Simulation summary

When one NH3 molecule in non-crystalline SiO2 of normal mass density from a bond-switching simulation is calculated with r2SCAN+rVV10 (remark: not checked against measurements; the glass is a bond-switching model; in some cells a lower path may be missing), the barrier to permeation (highest point of the easiest path through the glass, relative to the free gas, median over 5 cells) is 0.36 eV, the barrier to permeation with zero-point energy (highest point of the easiest path through the glass, relative to the free gas, median over 5 cells) is 0.50 eV, the barrier to diffusion (highest point of the easiest path through the glass, relative to the lowest site, median over 5 cells) is 1.09 eV and the barrier to diffusion with zero-point energy (highest point of the easiest path through the glass, relative to the lowest site, median over 5 cells) is 1.10 eV.